Simulation summary

DFT-LDA run on Sr4HfTiZr2O12 (#83) (remark: doubtful: it includes the strain energy of another functional's geometry) finished: formation energy per atom = -3.64 eV/atom
PBE+D3(BJ) run on In3GaP4 (#38) finished: formation energy per atom = -0.23 eV/atom
DFT-LDA run on GeSiO4 (#20) finished: formation energy per atom = -2.44 eV/atom
rev-vdW-DF2 run on SnPtS2Se2 (#10), two-dimensional structure, 1 layer finished: formation energy per atom = -0.39 eV/atom
r2SCAN meta-GGA run on LaBiOSe2 (P4/nmm) (remark: doubtful: it includes the strain energy of another functional's geometry) finished: formation energy per atom = -1.94 eV/atom
RPBE run on SnSiO4 (P-421m) (remark: doubtful: it includes the strain energy of another functional's geometry) finished: formation energy per atom = -1.67 eV/atom
DFT (PBEsol) run on InGaNAs (#156) finished: formation energy per atom = -0.11 eV/atom
PBE+D3(BJ) run on Sn3ZnO4 (#25) finished: formation energy per atom = -1.24 eV/atom